First-principles data

first intermediate in the aqueous cleavage of the Zr-O bond of Zr(OH)3-OZr(OH)3 (a cluster model of ZrO2) by HO2⁻ (keeping its O-O bond), 3 further explicit waters, etchant at 1 mol/L, a path on which the metal first binds the new group; at this point: with the bond whole and a new group other than water on the metal by ωB97M-V/SMD//B3LYP-D4 => Zr(central)–O(leaving) Wiberg index 0.44
second intermediate along the pathway by which H3PO4 breaks the Zr–O bond of Zr(OH)2F-OZr(OH)3 (a cluster representing ZrO2) in water, 3 further explicit waters, etchant at 1 mol/L, a path on which the metal first binds the new group; at this point: with the bond whole and a new group other than water on the metal by ωB97M-V/SMD//B3LYP-D4 => Zr(central)–O(leaving) Wiberg index 0.43, q_IAO(central Zr) 1.79 e, partial charge on the leaving oxygen from intrinsic atomic orbital analysis -0.83 e